HSE12s run on MgZn2Bi2 (P-3m1) finished: density of states within about 0.2 eV of the Fermi energy = 0.160 states/eV per atom
DFT-PBEsol run on Zn2OCl2 (Fddd, no. 70), under uniaxial strain of +1% in the [001] direction finished: volume = 16.6 Å³/atom
Stillinger-Weber (force field) run on HgZn2Cd2STe4 (P1, no. 1), P1 atomic arrangement with 67% mixed pairs finished: total-energy difference E − E(ordered C2) = -0.004 meV per atom
r²SCAN+rVV10 run on NiAgCu5 (R3m, no. 160) finished: density of states within about 0.2 eV of the Fermi energy = 0.423 states/eV per atom
DFT-r2SCAN run on Sc2MnAgC (P4/mmm, no. 123) (remark: not the ground state; doubtful) finished: volume = 16.4 Å³/atom
DFT-HSE06 run on NiAl4 (I4/m, no. 87), under biaxial strain of +2.4% in the (001) plane finished: density of states within about 0.2 eV of the Fermi energy = 0.331 states/eV per atom, strain energy = 8.966 meV per atom, average in-plane stress (tensile positive) = 4.059 GPa
GW (G₀W₀@PBEsol) run on SbGa3Se4Te2 (Cm), +1.6% uniaxial strain along [100] finished: calculated Eg = 1.34 eV
HISS run on α-WB (I41/amd) finished: density of states within about 0.2 eV of the Fermi energy = 0.228 states/eV per atom